Computed values

Compound  Space group  Case  Functional  Remark  Result  measured
Zn13AgTi14O42  R3  -  DFT (r2SCAN)  -  lattice constant a 13.49 Å; lattice constant c 13.78 Å  -
zinc-blende GeC  F-43m  -  GFN1-xTB (tight binding)  -  shear modulus (Hill average) 108.5 GPa; Young's modulus (Hill average) 265.1 GPa; energy of mixing from C and Ge in the Fd-3m structure 1050 meV/atom; Poisson's ratio (Hill average) 0.222; longitudinal speed of sound in a polycrystal 7.323 km/s; transverse speed of sound in a polycrystal 4.379 km/s  -
Heusler HoAg2In  -  Mg-for-In substitution (Mg_In), 1/8 substitution  DFT-PBEsol  -  net spin moment of the cell 29.22 μB; largest spin moment on one atom 3.607 μB  -
Mg2CdTeO6  R3  neutral Cd vacancy (V_Cd), pure-element reservoirs, 40-atom supercell  DFT (r2SCAN)  -  formation energy 6.05 eV  -
Sc4FeIn3  P4/mmm  -  DFT (r2SCAN)  -  lattice constant a 3.251 Å; lattice constant c 15.85 Å; density 5.751 g/cm³; mean distance to the nearest neighbour 2.991 Å; mean distance from In to its 14 nearest neighbours 3.298 Å  -
SnGe5SSe5  Pm  -  DFT-PBEsol  doubtful: it relaxed to a cell whose proportions differ from the given one's by over 8%  theoretical gap between filled and empty levels 0.000 eV  -
MgSc6SnN8  P-42m  -  hybrid DFT (HSE06)  -  theoretical widest gap near the Fermi level 3.029 eV; theoretical gap between filled and empty levels 3.029 eV  -
Pb2AuI7 (100) surface  P-1  slab thickness = 8.6 Å  PBEsol+D3(BJ)  doubtful: it includes the strain energy of another functional's geometry  surface energy 0.33 J/m²  -
Sr4SiGe3  Pmm2  As substituting for Ge (site 3 of 3), 1 in 12  SG4  doubtful: it includes the strain energy of another functional's geometry  substitution energy -0.36 eV  -
Zr4PdAu  P4/mmm  (110) surface, 4.7 Å film  DFT (r2SCAN)  -  surface energy 1.76 J/m²  -
kotulskite (PdTe)  P63/mmc  (10-10) surface, 7.2 Å film  DFT-PBEsol  -  work function 4.73 eV  -
SrAu4ZnIn  -  (100) surface slab, roughly 7 Å in thickness, outermost Au sites occupied by Cu  GAM  -  work function 3.82 eV  -
ordered In0.5Ga0.5S0.5Se0.5 (100) surface  P2/m  slab thickness = 14.2 Å  DFT-PBEsol  -  mean distance to the nearest neighbour 2.445 Å; distance between the film's outermost nuclei 12.35 Å; shortest distance between two atoms 2.292 Å  -
MgScRhPt (110) surface  F-43m  slab thickness = 6.7 Å  DFT (r2SCAN)  -  surface energy 1.58 J/m²  -
HfTa4Ir5  P4/mmm  (110) surface, 6.1 Å film  hybrid DFT (HSE06)  -  work function 4.54 eV  -
CoNi2  Immm  (001) surface, 11.0 Å film  HISS  doubtful: the cells may be in different spin or electronic states, so their differences needn't come from the stated change  net magnetic moment 1.22 μB per atom  -
β-ZrSi  -  Hf-for-Zr substitution (Hf_Zr), 1/12 substitution  rev-vdW-DF2  doubtful: it includes the strain energy of another functional's geometry  substitution energy 0.27 eV  -
RbPdF6  R-3m  -  DFT-PBEsol  -  density of states within about 0.2 eV of the Fermi level 1.376 states/eV per atom; shear modulus (Hill average) 6.28 GPa; Young's modulus (Hill average) 16.68 GPa; elastic constant C11 29.57 GPa; elastic constant C12 13.47 GPa; elastic constant C13 7.09 GPa  -
RuNiCuAl2 (110) surface  I4mm  slab thickness = 6.3 Å  DFT (r2SCAN)  -  density of states within about 0.2 eV of the Fermi level 0.517 states/eV per atom  -
GaAl3As4  P3m1  Sn substituting for Ga (site 2 of 2), 25% Sn  hybrid DFT (HSE06)  -  theoretical widest gap near the Fermi level 0.267 eV; theoretical gap between filled and empty levels 0.089 eV; net spin moment of the cell 1 μB; largest spin moment on one atom 0.198 μB  undoped Ga0.25Al0.75As (alloy, F-43m): band gap = 2.0 eV (300 K, indirect, Schottky barrier photoresponse)
Sc6AgTe2 (10-10) surface  P-62m  slab thickness = 20.2 Å  DFT-PBEsol  -  work function 3.52 eV  -
Nb2Pt3S8Se2  P-3m1  neutral S-on-Nb antisite (S_Nb), 45 atoms/cell  rVV10  doubtful: the cells may differ in a second way, such as a distortion that only some of them made, so their differences needn't come from the stated change  density of states within about 0.4 eV of the Fermi level 0.272 states/eV per atom  -
Sc4TiIn5  P4/mmm  (110) surface, 4.4 Å film  hybrid DFT (HSE06)  -  work function 3.66 eV  -
CuSiP2  I-42d  -  PET-OMAD-S (machine-learned potential)  -  shear modulus (Hill average) 16.55 GPa; Young's modulus (Hill average) 47.07 GPa; elastic constant C11 112.8 GPa; elastic constant C12 105.7 GPa; elastic constant C13 87.12 GPa; elastic constant C33 120.2 GPa  -